DFT results

| Crystal | Symmetry | Theory | Remark | Result | measured |
|---|---|---|---|---|---|
| Pd2AuAgSn4 | P-3m1 | SevenNet-l3i5 (machine-learned potential) | - | shear modulus (Hill average) 13.34 GPa; Young's modulus (Hill average) 37.78 GPa; elastic constant C11 87.54 GPa; elastic constant C12 75.11 GPa; elastic constant C13 59.74 GPa; elastic constant C33 111.5 GPa | - |
| HfZrPd2Ge2 | Pmn21 | PET-OMat-S+D3(BJ) (machine-learned potential) | - | shear modulus (Hill average) 78.25 GPa; Young's modulus (Hill average) 202.2 GPa; highest zone-centre vibration of the computed cell 257.0 cm⁻¹; energy of mixing from ZrPdGe and HfPdGe in the Pnma structure -0.441 meV/atom; Poisson's ratio (Hill average) 0.292; longitudinal speed of sound in a polycrystal 5.051 km/s | - |
| TlSe-type In0.5Ga0.5Te | - | PBEsol | - | shear modulus (Hill average) 19.44 GPa; Young's modulus (Hill average) 48.09 GPa; elastic constant C11 47.07 GPa; elastic constant C12 16.60 GPa; elastic constant C13 19.81 GPa; elastic constant C33 74.58 GPa | - |
| NaLi3B4C4 | P-6m2 | PET-OMAD-S (machine-learned potential) | - | shear modulus (Hill average) 110.2 GPa; Young's modulus (Hill average) 260.9 GPa; elastic constant C11 512.4 GPa; elastic constant C12 120.9 GPa; elastic constant C13 -10.83 GPa; elastic constant C33 199.3 GPa | - |
| CaLaPd2As2 | P-3m1 | PET-OMat-S (machine-learned potential) | - | shear modulus (Hill average) 26.93 GPa; Young's modulus (Hill average) 72.16 GPa; elastic constant C11 144.2 GPa; elastic constant C12 94.23 GPa; elastic constant C13 42.86 GPa; elastic constant C33 82.71 GPa | - |
| Nb4CoRu3Al2 | C2 | PET-OMat-S (machine-learned potential) | - | shear modulus (Hill average) 38.00 GPa; Young's modulus (Hill average) 106.8 GPa; highest zone-centre vibration of the computed cell 390.8 cm⁻¹; Poisson's ratio (Hill average) 0.405; longitudinal speed of sound in a polycrystal 5.417 km/s; transverse speed of sound in a polycrystal 2.164 km/s | - |
| TaV3Mn2Os2 | I4mm | MACE-MPA-0 (machine-learned potential) | - | shear modulus (Hill average) 98.72 GPa; Young's modulus (Hill average) 264.2 GPa; highest zone-centre vibration of the computed cell 298.7 cm⁻¹; energy of mixing from Ta2MnOs and V2MnOs in the P4/mmm structure 32.45 meV/atom; Poisson's ratio (Hill average) 0.338; longitudinal speed of sound in a polycrystal 5.644 km/s | - |
| K2Ir2TeSe3 | Cm | MACE-MPA-0 (machine-learned potential) | - | shear modulus (Hill average) 26.21 GPa; Young's modulus (Hill average) 67.35 GPa; highest zone-centre vibration of the computed cell 193.3 cm⁻¹; energy of mixing from KIrTe2 and KIrSe2 in the R-3m structure 15.70 meV/atom; Poisson's ratio (Hill average) 0.285; longitudinal speed of sound in a polycrystal 3.543 km/s | - |
| Nb4Ru | C2/m | MACE-MPA-0 (machine-learned potential) | - | shear modulus (Hill average) 63.48 GPa; Young's modulus (Hill average) 174.2 GPa; Poisson's ratio (Hill average) 0.372; longitudinal speed of sound in a polycrystal 5.858 km/s; transverse speed of sound in a polycrystal 2.643 km/s; elastic Debye temperature 343.2 K | Nb0.8Ru0.2 (alloy, Im-3m): Debye temperature 330 K |
| BaPd2Ge | P63/mmc | PET-OMat-S (machine-learned potential) | - | shear modulus (Hill average) 16.08 GPa; Young's modulus (Hill average) 43.96 GPa; elastic constant C11 101.8 GPa; elastic constant C12 63.55 GPa; elastic constant C13 28.29 GPa; elastic constant C33 73.36 GPa | - |
| Ti3Rh6Fe2Co | C2/m | PET-OMat-S (machine-learned potential) | - | shear modulus (Hill average) 84.95 GPa; Young's modulus (Hill average) 214.9 GPa; highest zone-centre vibration of the computed cell 252.5 cm⁻¹; energy of mixing from TiRh2Co and TiRh2Fe in the P4/mmm structure 1.984 meV/atom; Poisson's ratio (Hill average) 0.265; longitudinal speed of sound in a polycrystal 5.314 km/s | - |
| HfRuGa | P-62m | SevenNet-l3i5 (machine-learned potential) | - | shear modulus (Hill average) 30.31 GPa; Young's modulus (Hill average) 86.19 GPa; elastic constant C11 224.9 GPa; elastic constant C12 172.8 GPa; elastic constant C13 162.8 GPa; elastic constant C33 210.6 GPa | - |
| MgOsO4 | Cmmm | SevenNet-0+D3(BJ) (machine-learned potential) | - | shear modulus (Hill average) 59.58 GPa; Young's modulus (Hill average) 155.9 GPa; Poisson's ratio (Hill average) 0.308; longitudinal speed of sound in a polycrystal 5.530 km/s; transverse speed of sound in a polycrystal 2.912 km/s; elastic Debye temperature 436.3 K | - |
| TiVAs | P4/nmm | MACE-MPA-0 (machine-learned potential) | doubtful: the cell is unstable against strain in DFT | shear modulus (Hill average) 54.16 GPa; Young's modulus (Hill average) 143.7 GPa; elastic constant C11 181.0 GPa; elastic constant C12 162.2 GPa; elastic constant C13 73.93 GPa; elastic constant C33 262.2 GPa | - |
| RbNaPb2SbAs | Cm | PBEsol | - | shear modulus (Hill average) 11.19 GPa; Young's modulus (Hill average) 28.68 GPa; highest zone-centre vibration of the computed cell 172.7 cm⁻¹; energy of mixing from RbNaPb2As2 and RbNaPb2Sb2 in the P3m1 structure 6.532 meV/atom; Poisson's ratio (Hill average) 0.282; longitudinal speed of sound in a polycrystal 2.490 km/s | - |
| Ca2CuAl3 | P63/mmc | SevenNet-l3i5 (machine-learned potential) | - | shear modulus (Hill average) 26.08 GPa; Young's modulus (Hill average) 68.08 GPa; elastic constant C11 92.23 GPa; elastic constant C12 41.85 GPa; elastic constant C13 39.36 GPa; elastic constant C33 98.08 GPa | - |